Computed values

Task: estimate the HSE06+SOC result for conduction electrons in Ca3 Ge2 Sr1 (space group Pmc2_1).
Answer: Seebeck coefficient at 600 K and a carrier concentration of 1e+18 cm⁻³ -462 uV/K, Seebeck coefficient at 600 K and a carrier concentration of 1e+19 cm⁻³ -271 uV/K, Seebeck coefficient at 600 K and a carrier concentration of 1e+20 cm⁻³ -134 uV/K and Seebeck coefficient at 600 K and a carrier concentration of 1e+21 cm⁻³ -77 uV/K

Task: estimate the r²SCAN+SOC result for conduction electrons in As4 Ca3 Cu2 Zn2 (space group P-3m1) (remark: The undoped crystal's own electrons and holes change the coefficient by 10 μV/K or more up to 10¹⁸ per cm³ at 300 K, up to 10¹⁹ at 600 K and up to 10²⁰ at 900 K, and the second set's often at heavier doping and lower temperature too. Those values, of which some even have their sign reversed, hang on the gap, and on giving electrons and holes the same relaxation time. r2SCAN usually makes a gap too narrow. HSE06 gives these bands a gap of 0.61 eV).
Answer: Seebeck coefficient at 600 K and a carrier concentration of 1e+18 cm⁻³ -15 uV/K, Seebeck coefficient at 600 K and a carrier concentration of 1e+19 cm⁻³ -203 uV/K, Seebeck coefficient at 600 K and a carrier concentration of 1e+20 cm⁻³ -212 uV/K and Seebeck coefficient at 600 K and a carrier concentration of 1e+21 cm⁻³ -105 uV/K

Q: What does HSE06+SOC give for conduction electrons in Cu1 Mg1 P2 Y1 (space group P3m1)?
A: The Seebeck coefficient at 600 K and a carrier concentration of 1e+18 cm⁻³ is -613 uV/K, the Seebeck coefficient at 600 K and a carrier concentration of 1e+19 cm⁻³ is -419 uV/K, the Seebeck coefficient at 600 K and a carrier concentration of 1e+20 cm⁻³ is -230 uV/K and the Seebeck coefficient at 600 K and a carrier concentration of 1e+21 cm⁻³ is -96 uV/K.

Q: What does HSE06+SOC give for holes in Au1 Sc1 Se3 Sr1 (space group P2_1/m)?
A: The Seebeck coefficient at 600 K and a carrier concentration of 1e+18 cm⁻³ is 430 uV/K, the Seebeck coefficient at 600 K and a carrier concentration of 1e+19 cm⁻³ is 344 uV/K, the Seebeck coefficient at 600 K and a carrier concentration of 1e+20 cm⁻³ is 164 uV/K and the Seebeck coefficient at 600 K and a carrier concentration of 1e+21 cm⁻³ is 22 uV/K.

Task: estimate the r²SCAN+SOC result for conduction electrons in B4 Ge1 O7 (space group Pmn2_1).
Answer: Seebeck coefficient at 600 K and a carrier concentration of 1e+18 cm⁻³ -570 uV/K, Seebeck coefficient at 600 K and a carrier concentration of 1e+19 cm⁻³ -372 uV/K, Seebeck coefficient at 600 K and a carrier concentration of 1e+20 cm⁻³ -185 uV/K and Seebeck coefficient at 600 K and a carrier concentration of 1e+21 cm⁻³ -51 uV/K

Task: estimate the HSE06+SOC result for conduction electrons in As4 Ca3 Ga2 (space group Pnnm).
Answer: Seebeck coefficient at 600 K and a carrier concentration of 1e+18 cm⁻³ -475 uV/K, Seebeck coefficient at 600 K and a carrier concentration of 1e+19 cm⁻³ -302 uV/K, Seebeck coefficient at 600 K and a carrier concentration of 1e+20 cm⁻³ -170 uV/K and Seebeck coefficient at 600 K and a carrier concentration of 1e+21 cm⁻³ -32 uV/K

Task: estimate the HSE06+SOC result for conduction electrons in wurtzite-stannite Cu2HgSiS4.
Answer: Seebeck coefficient at 600 K and a carrier concentration of 1e+18 cm⁻³ -406 uV/K, Seebeck coefficient at 600 K and a carrier concentration of 1e+19 cm⁻³ -216 uV/K and Seebeck coefficient at 600 K and a carrier concentration of 1e+20 cm⁻³ -78 uV/K

Task: estimate the HSE06+SOC result for holes in F6 Sn2 Sr1 (space group C2/c).
Answer: Seebeck coefficient at 600 K and a carrier concentration of 1e+18 cm⁻³ 752 uV/K, Seebeck coefficient at 600 K and a carrier concentration of 1e+19 cm⁻³ 554 uV/K, Seebeck coefficient at 600 K and a carrier concentration of 1e+20 cm⁻³ 355 uV/K and Seebeck coefficient at 600 K and a carrier concentration of 1e+21 cm⁻³ 155 uV/K